DFT results

At the r2SCAN+rVV10 level, the (111) surface of m-phase (P21/c) Hf₀.₅Zr₀.₅O₂ (with water at a chemical potential of -1.5 eV from a free molecule's energy at 0 K, lowest termination found) (remark: this method missed its lab check) shows a surface energy of 1.47 J/m².
According to r2SCAN+rVV10, the (101) surface of non-polar orthorhombic (Pbcn) ZrO2 (bare, lowest termination found) (remark: not checked against measurements; the Pbcn crystal isn't quite a minimum) has a surface energy of 1.72 J/m².
At the r2SCAN+rVV10 level, the (011) surface of antipolar orthorhombic (Pbca) HfO2 (long axis a, with water at a chemical potential of -1.5 eV from a free molecule's energy at 0 K, lowest termination found) (remark: this method missed its lab check) shows a surface energy of 1.71 J/m².